First-principles data

Calculations on a neutral gallium antisite on the indium site in CuPt-ordered In0.5Ga0.5As (28-atom cell, from the pure elements) with GGA-PBEsol yield a defect formation energy of -0.28 eV.
With GGA-PBE, we obtain for a neutral germanium vacancy defect (site 7 of 9) in ordered Ge0.9Si0.1 (space group Cm, #8) (30-atom cell, Si-rich) (remark: doubtful: it includes the strain energy of another functional's geometry) a defect formation energy of 1.12 eV.
Calculations on a neutral carbon antisite on the molybdenum site (site 1 of 2) in MoSi2C3 (space group P3m1, #156) (48-atom cell, from the pure elements) with LDA (remark: doubtful: it includes the strain energy of another functional's geometry) yield a defect formation energy of 2.72 eV.
Calculations on a neutral Ca interstitial in Ca2ZnN2 (space group I4/mmm) (25-atom cell, from the pure elements) with GGA-PBEsol yield a defect formation energy of 2.41 eV.
With GGA-PBEsol, we obtain for a neutral N vacancy (next to 6 Hf) in Hf4TiN5 (space group C2/m) (30-atom cell, from the pure elements) (remark: doubtful) a defect formation energy of 3.74 eV.
Calculations on a neutral magnesium vacancy defect (site 1 of 2) in Mg2BiSb3O12 (space group Cmm2, #35) (36-atom cell, from the pure elements) with GGA-PBEsol (remark: doubtful) yield a defect formation energy of 9.93 eV.
With GGA-PBE, we obtain for a neutral O vacancy (site 4 of 4) in Mg7ZnO8 (space group C2/m) (32-atom cell, from the pure elements) a defect formation energy of 5.82 eV.
With PET-MAD-S 1.6 (machine-learned potential), we obtain for a neutral In-on-Cu antisite in CuAgIn2S4 (space group P-4m2) (32-atom cell, from the pure elements) a defect formation energy of 1.37 eV.